We ran r²SCAN on cubic ZnO2 and found that its STH level depth is 0.49 eV and its E_ST (hole) is 0.053 eV.
We ran r2SCAN+rVV10 on Mg4O3(OH)2 (#164) and found that its bulk modulus B is 104 GPa.
We ran r²SCAN on interstitial He in AlHf4N3 (P63/mmc) and found that its binding energy of a single interstitial He atom is -2.89 eV, its effective volume of one added helium atom is 6.1 Å3 and its total magnetic moment of the cell with one extra He atom relative to the pristine cell is 0.00 μB.
When Ba4Sb3 (#220) is calculated with r2SCAN+rVV10, the calculated electronic band gap is 0.00 eV.
When ordered Cd0.8Zn0.2Te (#160) is calculated with HSE, the formation energy is -0.59 eV atom⁻¹.
When CaMg2As2 (#164) is calculated with r²SCAN, the hydrogenic donor ionization energy E_D is 49.1 meV, the effective donor Bohr radius a_D is 9.8 Å and the effective static dielectric constant seen by a point charge is 13.9.
When Lu2RuIr3 (#194) is calculated with r²SCAN, the bulk modulus B is 219 GPa.
We ran r2SCAN+rVV10 on Zr2MoPd (#123) and found that its bulk modulus B is 155 GPa.
When Mg7Si8O22(O2) (C2/m) is calculated with r²SCAN, the G is 49 GPa and the Young modulus is 125 GPa.
We ran r²SCAN on the ordered Ta0.125Nb0.875 (103) surface (#139) and found that its E_vac − E_F is 3.76 eV.
We ran r²SCAN on AuCdSb (#216) and found that its formation energy is -0.13 eV atom⁻¹.
When BaCaNdBiO6 (#2) is calculated with r²SCAN, the volumetric mass density is 6.61 g/cm3 and the decomposition energy (negative if stable) is 54 meV per atom.
We ran derived from HSE06, and from the study of doping limits (r2SCAN, against HSE06's band edges) on chalcopyrite LiGaTe2 (#122) and found that its separation of the n-type and p-type Fermi-level pinning energies is 1.49 eV.
When the BaNd2S4 (100) surface (#122) is calculated with r2SCAN+rVV10, the surface energy is 0.82 J/m2.
We ran r2SCAN+rVV10 on NiAlGe (#216) and found that its V/N is 14.5 Å³ per atom.
When Ca2CdP2 (#36) is calculated with derived from a search for surface states (r2SCAN), the bulk bandgap retention at the surface with a semilocal functional is 94 %.